Computed values

With PBEsol ΔSCF on r²SCAN+rVV10 geometries, we obtain for a surface Ru atom (bonded to 6 Al and 4 Ru, and to Cl of the adsorbate; 0.1 Å above the adsorbate-free surface's top heavy atom; one of 2 alike) beside reacted SiH3Cl (split into SiH (on Ru), 2 × H (on Ru) and Cl (on Al and Ru)) on clean (110) surface of RuAl (adsorption density 1.00 nm⁻²) (remark: its lab check passed, but had no case like this; its calibration, in a metal, may not carry over; other products may be lower) a Ru 3d5/2 binding energy (referenced to the Fermi level, calibrated to one measured line) of 278.69 eV.

With RPBE ΔSCF on r²SCAN+rVV10 geometries, we obtain for a surface Ru atom (bonded to 9 Ru, and to Cl of the adsorbate; 1.2 Å below the adsorbate-free surface's top heavy atom) beside intact adsorbed AlMe2Cl on (2×2)-O/Ru(0001) (0.25 ML, hcp hollow) (adsorption density 0.99 nm⁻²) (remark: its lab check passed, but had no case like this) a Ru 3d5/2 binding energy (referenced to the Fermi level, calibrated to one measured line) of 279.70 eV and a Ru 3d5/2 core-level shift with respect to the substrate line of -0.29 eV.